Computed values

Within MACE-MPA-0 (machine-learned potential), a neutral Bi antisite on the La site (site 4 of 5) in MgLa$_{14}$Bi (P4/mmm) (32-atom supercell, referenced to the pure elements) is found to have a formation energy of -1.65 eV.
Within HSE06, Li$_{2}$HgHF$_{6}$ (100) (C2/m) (d$_{slab}$ = 11.2 Å) (remark: doubtful: it includes the strain energy of another functional's geometry) is found to have a surface energy of 0.14 J/m².
In$_{4}$TeSe$_{2}$S (Pm) was studied in r2SCAN+D3(BJ), where its hole mass (harmonic mean over directions) equals 0.253 m_e, its shear modulus (Hill average) equals 13.54 GPa, its Young's modulus (Hill average) equals 34.27 GPa and its Poisson's ratio (Hill average) equals 0.265.
Nb$_{2}$Al$_{3}$ (100) (C2/m) (d$_{slab}$ = 3.5 Å) was studied in MS1, where its work function equals 3.78 eV.